Formula, Space group, Method, Remark, Mean high-frequency relative permittivity, Isotropically averaged refractive index n(λ → ∞)
Pb₆HgS₆Se, "R3m, No. 160", GGA-PBEsol, doubtful, 7.928, 2.816